According to r2SCAN, NaZn(CO3)(OH) in Pc, No. 7 has a strongest infrared line wavenumber of 1419 cm-1, an intensity of the strongest infrared line of 1049 km/mol, an infrared intensity sum of 5448 km/mol and a highest infrared-active longitudinal optical mode frequency of 3417 cm-1. At the r2SCAN level, Ag2MgSiS4 in I-42m, No. 121 shows a strongest infrared line wavenumber of 481 cm-1, an intensity of the strongest infrared line of 1042 km/mol, an infrared intensity sum of 2832 km/mol and a highest infrared-active longitudinal optical mode frequency of 543 cm-1. At the PBEsol+U level, Ba2Cu2FeF12 in P-1, No. 2 shows a strongest infrared line wavenumber of 414 cm-1, an intensity of the strongest infrared line of 558 km/mol, an infrared intensity sum of 4087 km/mol and a highest infrared-active longitudinal optical mode frequency of 682 cm-1. At the r²SCAN+rVV10 and HSE06 level, Mg4MnSe5 in I-4, No. 82 shows a strongest infrared line wavenumber of 274 cm-1, an intensity of the strongest infrared line of 817 km/mol, an infrared intensity sum of 2598 km/mol and a highest infrared-active longitudinal optical mode frequency of 337 cm-1. According to r2SCAN, SrZrN2 in P4/nmm has a strongest infrared line wavenumber of 446 cm-1, an intensity of the strongest infrared line of 3488 km/mol, an infrared intensity sum of 6035 km/mol and a highest infrared-active longitudinal optical mode frequency of 769 cm-1. At the r2SCAN level, monoclinic CsHSO4 shows a strongest infrared line wavenumber of 2884 cm-1, an intensity of the strongest infrared line of 2580 km/mol, an infrared intensity sum of 6276 km/mol and a highest infrared-active longitudinal optical mode frequency of 2969 cm-1. According to r2SCAN, Ag3AsS4 in I-42m, No. 121 has a strongest infrared line wavenumber of 357 cm-1, an intensity of the strongest infrared line of 821 km/mol, an infrared intensity sum of 1672 km/mol and a highest infrared-active longitudinal optical mode frequency of 381 cm-1. According to r2SCAN, CaBiO2F in P21/m has a strongest infrared line wavenumber of 291 cm-1, an intensity of the strongest infrared line of 825 km/mol, an infrared intensity sum of 3093 km/mol and a highest infrared-active longitudinal optical mode frequency of 661 cm-1. At the r²SCAN+U and HSE06 level, LaFeF6 in Fm-3m shows a strongest infrared line wavenumber of 445 cm-1, an intensity of the strongest infrared line of 2687 km/mol, an infrared intensity sum of 3433 km/mol and a highest infrared-active longitudinal optical mode frequency of 599 cm-1. At the r²SCAN+rVV10 and HSE06 level, PaBr4 in I4_1/amd, No. 141 shows a strongest infrared line wavenumber of 155 cm-1, an intensity of the strongest infrared line of 504 km/mol, an infrared intensity sum of 828 km/mol and a highest infrared-active longitudinal optical mode frequency of 213 cm-1. At the r2SCAN level, α-Li3AlH6 shows a strongest infrared line wavenumber of 792 cm-1, an intensity of the strongest infrared line of 3351 km/mol, an infrared intensity sum of 15317 km/mol and a highest infrared-active longitudinal optical mode frequency of 1574 cm-1. At the r²SCAN+U and HSE06 level, Ca3Fe2TiO8 in P2_1, No. 4 shows a strongest infrared line wavenumber of 625 cm-1, an intensity of the strongest infrared line of 1625 km/mol, an infrared intensity sum of 16107 km/mol and a highest infrared-active longitudinal optical mode frequency of 798 cm-1.